Calculated properties

RuVO4 (Cc) | r2SCAN | density ρ 5.82 g/cc | decomposition energy (negative if stable) 8 meV per atom | cohesion energy 5.63 eV per atom | Fermi-level density of states 0.14 per eV per atom
MgV3O4 (P4/mmm) | r2SCAN+U | density ρ 5.03 g/cc | decomposition energy (negative if stable) 18 meV per atom
NaPaO3 (Im-3, no. 204) | r2SCAN | density ρ 6.77 g/cc | decomposition energy (negative if stable) 21 meV per atom | cohesion energy 6.49 eV per atom
CaCoSi (P4/nmm, no. 129) | PBEsol | density ρ 3.90 g/cc | Fermi-level density of states 0.63 per eV per atom